First-principles data

GGA-PBEsol run on C2GeSi (space group Ama2), (100) slab, 5.3 Å thick film finished: CBM depth below vacuum = 4.59 eV
HSE06 run on AlGa4N3P2 (space group C2), silicon-for-gallium substitution (4-fold site), 1 of 12 replaced finished: calculated maximum bandgap in the neighbourhood of the Fermi energy = 2.303 eV, calculated HOMO-LUMO gap = 0.000 eV
HSE06 run on Mg3Zn4O7 (space group C2), neutral O vacancy (site 2 of 4), 28-atom cell, from the pure elements (remark: doubtful: it includes the strain energy of another functional's geometry) finished: energy of formation = 4.49 eV
r²SCAN run on MgO3Zn2 (space group Pmn21), (100) slab, 9.7 Å thick film finished: valence band maximum below the vacuum level = 5.77 eV
GGA-PBEsol run on CoGaRuTa (space group F-43m), (110) slab, 8.5 Å thick film finished: work function = 4.61 eV
HSE06 run on KPSe5Ti (space group C2/m), (110) slab, 13.5 Å thick film finished: valence band maximum below the vacuum level = 6.15 eV
GGA-PBEsol run on Fe3MnSi4 (space group R3), cobalt-for-iron substitution, 1 of 12 replaced finished: mean density of states in a window of roughly ±0.4 eV centred on EF = 0.869 states/eV per atom, electron spin polarization in an energy window around EF = -5.28 %, total spin magnetic moment of the cell = 2.542 μB, maximum site-projected spin moment = 0.491 μB
r²SCAN run on AsP3, sheet (remark: doubtful) finished: valence band maximum below the vacuum level = 6.00 eV
HISS run on BiMg5Rh6 (space group Cmmm), (010) slab, 13.2 Å thick film finished: work function = 4.26 eV
r²SCAN run on MnIrPtGa (space group I-4m2) finished: mean density of states in a window of roughly ±0.4 eV centred on EF = 0.237 states/eV per atom, maximum site-projected spin moment = 3.940 μB
MEAM (force field) run on Co3Fe3Mn (space group R3m) finished: lowest optical-branch frequency at the BZ center (negative for an imaginary mode) = 52.29 cm⁻¹
rVV10 run on MoVTe4 (space group P-3m1), neutral Te vacancy (site 2 of 4), 36-atom cell, from the pure elements finished: energy of formation = 0.77 eV